DFT results

HSE06 on r2SCAN geometries gives an O atom (bonded to 2 Ga and 2 Zn; 3.09 Å from the defect) at an O vacancy holding one H (charge +1; as H on metal; the missing O was bonded to 2 In, 1 Ga and 1 Zn; nearest metals In at 2.0 Å, Zn at 2.2 Å, In at 2.8 Å, Ga at 3.3 Å and Ga at 3.5 Å) in InGaZnO4 quenched into the amorphous state at 270 K ps⁻¹ (remark: such values missed their lab check; a learned potential made the glass; includes a lasting rearrangement of the glass) a ¹⁷O C_Q of 3.38 MHz.